Calculated properties

Calculations on Mn$_{3}$Co$_{4}$Sn (space group I4/mmm, No. 139) with DFT-r2SCAN yield a formation enthalpy of -0.14 eV/atom.
With PET-OMat-S (machine-learned potential), we obtain for KCoSe$_{2}$ (space group R3m, No. 160) a formation enthalpy of -0.56 eV/atom.
Calculations on MgScZr$_{2}$C (space group P4/mmm, No. 123) with PET-OMAD-S (machine-learned potential) yield a formation enthalpy of -0.38 eV/atom.
With PET-OMat-S (machine-learned potential), we obtain for TaCu$_{2}$Al$_{3}$ (space group P4/mmm, No. 123) a formation enthalpy of -0.20 eV/atom.
With rev-vdW-DF2, we obtain for Ca$_{5}$As$_{8}$ (space group C2/m, No. 12) (remark: doubtful: it includes the strain energy of another functional's geometry) a formation enthalpy of -0.84 eV/atom.
Calculations on SnPb$_{3}$SSe$_{2}$Te (space group Pmm2, No. 25) with DFT-HSE06 yield a formation enthalpy of -0.48 eV/atom.
Calculations on AuZnGe (space group F-43m) with vdW-DF3-opt1 yield a formation enthalpy of -0.06 eV/atom.
With DFT-HSE06, we obtain for Zr$_{2}$V$_{2}$CN (space group P2/m, No. 10) a formation enthalpy of -0.88 eV/atom.
Calculations on Hg$_{3}$ZnS$_{2}$Te$_{2}$ (space group Amm2, No. 38) with OFR2 yield a formation enthalpy of -0.26 eV/atom.
Calculations on Ag$_{2}$SiSe$_{2}$Te (space group Cmc2$_{1}$, No. 36) with DFT-PBEsol yield a formation enthalpy of -0.15 eV/atom.
Calculations on La$_{2}$Sr$_{2}$S$_{3}$OCl$_{2}$ (space group Pm, No. 6) with DFT-r2SCAN yield a formation enthalpy of -2.58 eV/atom.
With DFT-HSE06, we obtain for CdZnGeS$_{4}$ (space group I-4, No. 82) a formation enthalpy of -0.63 eV/atom.
Calculations on diyttrium carbide (space group P6$_{3}$/mmc, No. 194) with DFT-HSE06 (remark: doubtful: it includes the strain energy of another functional's geometry) yield a formation enthalpy of -0.39 eV/atom.
Calculations on Sr$_{2}$Sb$_{2}$O$_{5}$ (space group C2/m, No. 12) with N12 yield a formation enthalpy of -1.90 eV/atom.
With DFT-r2SCAN, we obtain for V2Ru (space group P-3m1) a formation enthalpy of -0.37 eV/atom.
With DFT-HSE06, we obtain for NbCu2Zn3 (space group P4/mmm) a formation enthalpy of -0.12 eV/atom.
With PET-OMat-S (machine-learned potential), we obtain for MgZrRu$_{4}$ (space group F-43m, No. 216) a formation enthalpy of -0.13 eV/atom.
With DFT-PBEsol, we obtain for HgAl2SnBr4 (space group C2/m) a formation enthalpy of -0.50 eV/atom.
With r²SCAN+SOC, we obtain for CaMgInZn$_{3}$ (space group I4/mmm, No. 139) a formation enthalpy of -0.11 eV/atom.
With MS1, we obtain for Hf2SnZrSe8 (space group P3m1) (remark: doubtful: it includes the strain energy of another functional's geometry) a formation enthalpy of -1.11 eV/atom.
With PET-OMAD-S (machine-learned potential), we obtain for CsRbGa$_{2}$S$_{4}$ (space group C2, No. 5) a formation enthalpy of -1.06 eV/atom.
With PET-OMat-S+D3(BJ) (machine-learned potential), we obtain for Cd$_{4}$Zn$_{3}$S$_{5}$Te$_{2}$ (space group R3m, No. 160) a formation enthalpy of -0.56 eV/atom.
With WC, we obtain for Sr$_{2}$PdO$_{4}$ (space group Cmmm, No. 65) a formation enthalpy of -2.00 eV/atom.
Calculations on SrBaAsCl (space group R3m) with PET-OMat-S (machine-learned potential) yield a formation enthalpy of -1.75 eV/atom.
With DFT (LDA), we obtain for In4PN2Sb (space group P-4m2) a formation enthalpy of 0.05 eV/atom.
Calculations on InZrCu$_{4}$ (space group F-43m, No. 216) with DFT-HSE06 yield a formation enthalpy of -0.14 eV/atom.
Calculations on Ra2SrSeS2 (space group C2/c) with DFT-r2SCAN yield a formation enthalpy of -2.29 eV/atom.
With DFT-HSE06, we obtain for MgLaY (space group Cmcm, No. 63) (remark: doubtful: it includes the strain energy of another functional's geometry) a formation enthalpy of -0.09 eV/atom.
With DFT-r2SCAN, we obtain for scandium oxysulfide (space group P-3m1, No. 164) a formation enthalpy of -3.35 eV/atom. Experiment gives Sc2O2S (hexagonal, P63/mmc) a formation enthalpy of -1828 kJ/mol (298 K).
With rSCAN, we obtain for Ga$_{3}$AlAs$_{2}$Sb$_{2}$ (space group Pmm2, No. 25) (remark: doubtful: it includes the strain energy of another functional's geometry) a formation enthalpy of -0.35 eV/atom.
Calculations on FrAgCuPo$_{2}$ (space group I-4m2, No. 119) with DFT-PBEsol yield a formation enthalpy of -0.18 eV/atom.
Calculations on SnSi4C5 (space group I-4) with PET-OMAD-S+D3(BJ) (machine-learned potential) yield a formation enthalpy of -0.07 eV/atom.